According to MACE-MPA-0+D3(BJ) (machine-learned potential), LiAgGa2Se4 in I-4 has an arithmetic mean of the Voigt and Reuss shear moduli of 15.29 GPa, an E_VRH of 41.24 GPa, a highest phonon frequency at q = 0 for the cell used in the calculation of 356.0 cm^-1, a mixing enthalpy with respect to I-42d AgGaSe2 and I-42d LiGaSe2 of 2.971 meV/atom, a polycrystalline Poisson's ratio ν (Hill average) of 0.349 and a polycrystalline P-wave velocity of 3.633 km s⁻¹.
At the MACE-MPA-0 (machine-learned potential) level, Ba2In2O5 (barium indate) in P4/mmm shows an arithmetic mean of the Voigt and Reuss shear moduli of 32.76 GPa, an E_VRH of 88.06 GPa, a single-crystal elastic constant C11 of 141.1 GPa, a single-crystal elastic constant C12 of 123.8 GPa, a single-crystal elastic constant C13 of 52.59 GPa and a single-crystal elastic constant C33 of 128.7 GPa.
At the PET-MAD-S 1.6 (machine-learned potential) level, BaCuInSn2 in Imm2 shows an arithmetic mean of the Voigt and Reuss shear moduli of 28.10 GPa, an E_VRH of 71.16 GPa, a polycrystalline Poisson's ratio ν (Hill average) of 0.266, a polycrystalline P-wave velocity of 3.568 km s⁻¹, a polycrystalline shear wave velocity of 2.014 km s⁻¹ and a θD from elastic constants of 223.7 K.
According to PET-OMAD-S (machine-learned potential), Sn6SiC in P3m1 has an arithmetic mean of the Voigt and Reuss shear moduli of 14.91 GPa, an E_VRH of 40.88 GPa, a single-crystal elastic constant C11 of 71.26 GPa, a single-crystal elastic constant C12 of 38.21 GPa, a single-crystal elastic constant C13 of 39.00 GPa and a single-crystal elastic constant C33 of 106.5 GPa.